Calculated properties

Q: What does r²SCAN+rVV10 give for Cu4AgZn4Ga (P4/m)?
A: The formation energy per atom is -0.08 eV/atom.

Task: estimate the r²SCAN+rVV10 result for the (100) surface of CuAu-ordered Ga2SbAs (P-4m2).
Answer: surface formation energy 0.72 J/m2

Task: estimate the r²SCAN+rVV10 result for O2 Pb1 Zr3 (P$\bar{4}$m2, No. 115) (remark: the magnetic order is undecided).
Answer: maximum atomic magnetic moment μ$_{max}$ 0.13 μ_B, saturation magnetisation μ_0M_s 0.01 T, magnitude of the spin polarization at the Fermi level 6 % and energy of the lowest non-ferromagnetic order relative to the ferromagnetic state 0.0 meV per magnetic atom

Q: What does r²SCAN+rVV10 give for Cr2 Ge3 O10 (Cm, No. 8)?
A: The maximum atomic magnetic moment μ$_{max}$ is 1.78 μ_B, the magnitude of the spin polarization at the Fermi level is 100 % and the energy of the lowest non-ferromagnetic order relative to the ferromagnetic state is 10.1 meV per magnetic atom.

Task: estimate the DFT (r2SCAN) result for Bi1 O4 Ru1 (P2/c, No. 13).
Answer: maximum atomic magnetic moment μ$_{max}$ 1.27 μ_B, saturation magnetisation μ_0M_s 0.00 T and energy of the lowest non-ferromagnetic order relative to the ferromagnetic state -236 meV per magnetic atom

Q: What does PBEsol+DMFT at 600 K with a fixed double counting, paramagnetic give for Al1 Mn3 V2 (P$\bar{3}$m1, No. 164) (double counting: fixed, bands: pbesol, kelvin: 600)?
A: The energy gap from paramagnetic DMFT is 0.0 eV, the m*/m$_{DFT}$ from DMFT is 1.50, the DMFT electronic specific heat coefficient per formula unit is 18.3 mJ/(mol K²), the largest screened local moment along one axis from paramagnetic DMFT is 0.60 μ_B and the maximum instantaneous local moment along a single axis (DMFT) is 2.00 μ_B.

Q: What does r²SCANh give for Al1 As4 Ga1 Mn2 O16 (C2, No. 5)?
A: The formation energy per atom is -1.73 eV/atom.

Task: estimate the DFT (r2SCAN) result for Fe24BP11 (P-62m).
Answer: formation energy per atom -0.29 eV/atom